1. low-density a-InGaZnO4 model with ρ = 5.53 g·cm⁻³, Ga atom (bonded to 4 O at 1.82 to 1.93 Å), quenched structure 1, no defects: DFT (r2SCAN) (remark: such values missed their lab check; a learned potential made the glass) ⁷¹Ga quadrupole coupling constant (C_Q) 18.3 MHz, electric field gradient asymmetry parameter 0.48